Computed values

MACE-MPA-0 (machine-learned potential) run on Ta3Ir3Cu4 [P3m1] finished: ΔEf = 0.15 eV atom⁻¹